Computed values

PmNaSe₂ [R3̄m]; r²SCAN+rVV10; per-atom electron population of the occupied Pm(5d) states 1.8; per-atom electron population of the occupied Se(4p) states 4.9; band center ε_4p − E_VBM of occupied Se states -1.50 eV
δ-rubidium triiodoplumbate; r²SCAN+rVV10; calculated min. direct gap 2.82 eV; calculated E_g (with SOC) 2.09 eV
Ti2Pd9In [P4/mmm]; r2SCAN; d_NN(Ti–Pd) 2.69 angstrom; Pd–Pd nearest-neighbor distance 2.73 angstrom; d_NN(Pd–In) 2.78 angstrom
K3CoO3 [P63/m]; r²SCAN+U; Curie temp. 10 K; mean-field estimate of the ordering temperature 15 K; Curie–Weiss θ 15 K; spin wave (SW) bandwidth W_SW 4.4 meV; spin-wave exchange stiffness D 8.0 meV Å²; exchange stiffness constant A_ex 0.09 pJ/m
Hf₂GeSb [R3m]; r2SCAN; volume 22.1 A^3/atom
PtLaCa₂ [Pnma]; r2SCAN; per-atom electron population of the occupied La(5d) states 2.5; occupied La 5d band centre relative to E_F -1.56 eV; per-atom electron population of the occupied La(4f) states 0.1; occupied La 4f band centre relative to E_F -2.39 eV; per-atom electron population of the occupied Pt(5d) states 9.2; occupied Pt 5d band centre relative to E_F -3.43 eV
SnAlPt₆ [P4/mmm]; r2SCAN; mean Bader charge on platinum atoms -0.56 e; mean Bader charge on aluminum atoms 2.17 e; mean Bader charge on tin atoms 1.22 e
ordered Hf₁.₅Zr₀.₅Ge [Fmm2]; r2SCAN; volume 19.4 A^3/atom
PuSrCl₆ [R3̄]; r²SCAN+rVV10; spontaneous magnetization 0.20 T
Tl(H2)(SeH) [P21/c]; HSE06; calculated min. direct gap 2.96 eV; calculated E_g (with SOC) 2.57 eV; calculated smallest same-k valence-to-conduction gap with SOC 2.69 eV
mercury(II) hydroxide nitrate [P2₁/c]; r²SCAN+rVV10; distance to the convex hull 0.0 meV/atom; cohesive energy E_c 3.31 eV per atom; ρ 5.73 g/cm³; formation energy E_f calculated with spin–orbit coupling (SOC) -0.555 eV per atom
Cu₂GeTe₄ [I4̄2m]; r²SCAN+rVV10; ε″ (interband, 0.5 eV) 44; ε″ (interband, 0.75 eV) 26; ε″ (interband, 1 eV) 13; ε″ (interband, 1.25 eV) 6.8; ε″ (interband, 1.5 eV) 5.6; ε″ (interband, 2 eV) 4.2
Au₂PdSr₂Ba₂ [C2/m]; r2SCAN; mean Bader charge on barium atoms 1.15 e; mean Bader charge on strontium atoms 1.19 e; mean Bader charge on palladium atoms -1.63 e; mean Bader charge on gold atoms -1.52 e
SnZrRh₂ [Pmmn]; r2SCAN; bare Drude plasma energy 3.76 eV; lowest unscreened intraband plasma energy over electric-field directions 1.90 eV; first (lowest) plasmon energy 14.46 eV; percentage of solar radiation absorbed by an opaque slab 49 %; luminous transmittance of a 10 nm thick film 20 %; width of the hyperbolic region 0.00 eV
RhRb₃F₆ [C2/m]; r2SCAN; enthalpy of formation -2.60 eV per atom
FeTlLiCl₅ [C2/c]; HSE06; maximum magnitude of the atomic-sphere moment μ(Fe) 3.93 μ_B; maximum magnitude of the atomic-sphere moment μ(Cl) 0.15 μ_B